crystal; symmetry; system; theory; remark; result
Pd diffusion along the coincident-site Rh(111)/Al₂O₃(0001) heterointerface (Al-terminated α-Al₂O₃); -; periodic interface cell with 3:1 surface cells, 30° between the lattices, Al₂O₃ strain -2.2% × -2.2%; r2SCAN meta-GGA; "this method missed its lab check; an idealized interface; the cell's two interfaces act on each other across the thin layer"; "activation energy including any defect formation (along [-101]) 2.55 eV; activation energy including any defect formation (along [1-21]) 2.55 eV; activation energy in the easiest direction minus the bulk's -1.02 eV; activation energy in the easiest direction minus the bulk's, plus the segregation energy -1.21 eV"
the reaction MoO2(acac)2(g) + 3 BH3(g) → Mo(s) + 2 CH2CCHCCH(g) + 3 BH2OH(g) + 3 H2O(g); -; acac: acetylacetonate; r2SCAN+rVV10//rev-vdW-DF2; this method missed its lab check, putting depositions too far uphill; "electronic reaction energy 4.66 eV; reaction free energy with each gas at 1 bar (200 °C) 1.10 eV; reaction free energy with each gas at 1 bar (300 °C) 0.37 eV; reaction free energy with each gas at 1 bar (400 °C) -0.35 eV"
bixbyite In₂O₃; -; Zn incorporated on the In sublattice (Zn_In), indium site with C2 site symmetry, charge-neutral, 1 unpaired electron, 1e20 defects per cm³; PBEsol (partly with r2SCAN force constants) + T-matrix and Boltzmann transport; "the same calculation in r2SCAN missed its lab check; leaves out scattering by the defect's spin or reorientation; the change in the bonds probably reaches beyond the atoms calculated; sensitive to a small gap between the defect's levels"; "mean phonon-defect scattering rate from the mass change alone (0.5 THz) 0.0031 ns⁻¹; mean phonon-defect scattering rate from the mass change alone (1 THz) 0.049 ns⁻¹; mean phonon-defect scattering rate from the mass change alone (1.5 THz) 0.24 ns⁻¹; mean phonon-defect scattering rate from the mass change alone (2 THz) 0.80 ns⁻¹; mean phonon-defect scattering rate from the mass change alone (3 THz) 4.5 ns⁻¹; mean phonon-defect scattering rate from the mass change alone (4 THz) 18 ns⁻¹"
N vacancy in the near-interface region of SiO₂ on polar-face Al₀.₂₅Ga₀.₇₅N; -; 5.9 Å deep in Al₀.₂₅Ga₀.₇₅N from interface 2, the N-polar (0001̄) face of Al₀.₂₅Ga₀.₇₅N in contact with SiO₂, coordinated by 2 Al and 2 Ga; HSE06 hybrid DFT; "one site in one model; a metastable level; not converged with the cell's size; an unsure charge correction; this method missed its lab check"; "vertical level above valence band of Al0.25Ga0.75N (charge +3 to +2) 2.16 eV; relaxation energy after the vertical transition (charge +3 to +2) 1.05 eV; vertical level above valence band of Al0.25Ga0.75N (charge +2 to +3) 0.09 eV; relaxation energy after the vertical transition (charge +2 to +3) 1.02 eV; mass-weighted displacement ΔQ between the charge states (+3/+2) 3.5 amu^½ Å"
Si on Hf's site near the interface of HfO2 on Si(001); -; 3.1 Å into the amorphous HfO2 from interface 1, the upper (001) face of Si against HfO2, at a site bonded to 6 O, Fermi level at the VBM of Si, against Si and hcp Hf; HISS; "one site in one model; a hybrid's energy for a metal is a doubtful reference; not checked against measurements"; formation energy (charge 0) 2.84 eV
lone S adatom on an octahedrally coordinated (1T) ZrS₂ monolayer; -; -; transition-state theory on rev-vdW-DF2 with r2SCAN+rVV10's prefactor; the same calculation in r2SCAN+rVV10 missed its lab check on barriers; "rate per path of hopping in the easiest direction (25 °C) 5700 s⁻¹; rate per path of hopping in the easiest direction (100 °C) 420000 s⁻¹; rate per path of hopping in the easiest direction (250 °C) 5.6e+07 s⁻¹; rate per path of hopping in the easiest direction (400 °C) 8.4e+08 s⁻¹"
monoclinic ZrO2; P21/c; In on Zr's site, charge 0, spin 1/2, about C1 symmetry, nucleus: O with 3 Zr at 2.18 to 2.30 Å and 1 In at 2.20 Å, 2.63 Å from the atom with the most spin; DD-PBE0 on HSE06 geometries; a lower, rearranged state exists; "isotropic ¹⁷O hyperfine coupling a -1.18 MHz; axial ¹⁷O hyperfine coupling b (A∥ = a + 2b) -4.13 MHz; quadrupole coupling eQVzz/h of ¹⁷O -1.41 MHz; net spin on the atom (in its Voronoi cell) 0.022 electrons"
MnCl₂(101̄4) surface; -; reaction Mn(SCH3)2* → Mn vacancy + Mn(SCH3)2(g) at a top Mn atom (originally bonded to 5 Cl), 1.58 nm² slab cell; RPBE//r2SCAN+rVV10; not checked against measurements; desorption energy of the etch product 1.33 eV